crystal; symmetry; method; calculated band gap [eV]
ZrTaNb₂N₄; P4mm; rVV10; 0.0